Simulation summary

Q: What does r2SCAN molecular dynamics give for the recoil ejection of Ti from the surface of initially bare TiN(100), then modified (N replaced by 3 Cl: 2.8 per nm²) (kick along the outward normal to the Ti atom, which has 1 Ti-N and 4 Ti-Cl bonds to the surface and lies 0.48 Å below the highest atom, 0.71 nm² cell at 0 K, one trajectory after a recoil of 9.7 eV)?
A: The normal component of the Ti kinetic energy after 83.67 fs is 1.34 eV, the normal component of the Ti kinetic energy after 106.13 fs is 1.06 eV, the normal component of the Ti kinetic energy after 131.39 fs is 0.92 eV and the normal component of the Ti kinetic energy after 159.46 fs is 0.75 eV.